First-principles data

CoNiSb2Zr2 (space group Fdd2), Fe_{Co} center, substitution level 1/4
functional: HSE
density of states N(E) averaged over approximately EF ± 0.4 eV: 0.315 states/eV per atom

Ruddlesden-Popper Ba2ZrO4 (space group I4/mmm), Ag substituting for Zr, 1 in 5
functional: PET-OMat-S (machine-learned potential)
ΔE_sub: 11.2 eV

Ca2IrPt3Si4 (space group C222), Zr substituting for Ca, 1 in 6
functional: HSE
density of states N(E) averaged over approximately EF ± 0.4 eV: 0.268 states/eV per atom

ordered Mg0.2Cd0.6Zn0.2Te (space group R3m)
functional: HSE
calculated smallest valence-to-conduction band gap at the same k-point: 1.715 eV

CdCs2F6Ni (space group Fm-3m), neutral Va_{Cs} center, 30 atoms per supercell
functional: r2SCAN+rVV10
remark: not the ground state
total spin magnetic moment of the cell: 7 Bohr magnetons
largest single-site spin moment (m_max): 1.987 Bohr magnetons

ordered Sb2SSe0.5Te1.5 (space group Cm), sheet, thickness 1 layer
functional: GAM
remark: doubtful: it includes the strain energy of another functional's geometry
formation energy: 0.0 eV per atom

La6SnBi (space group P4/mmm), Mg substituting for Sn, 1 in 4
functional: HSE
ΔE_sub: 2.1 eV

B1 americium monophosphide(110), 10.0 Å thick film
functional: GGA-PBEsol
calculated band gap Eg: 0.0 eV

As2MgSn2(11-20) (space group R-3m), 4.0 Å thick film
functional: r²SCAN
γ_surf: 0.5 J/m^2

InNi6Sn (space group P4/mmm), Fe_{Ni} center (next to 2 In, 8 Ni and 2 Sn), substitution level 1/24
functional: r²SCAN
ΔE_sub: 0.2 eV

Ta6Cu3Pd (space group Amm2)
functional: r²SCAN
volume: 16 Å^3/atom

ZrAu2Ga (space group Fm-3m), (110) surface, 9.3 Å film
functional: HSE
work function: 4.7 eV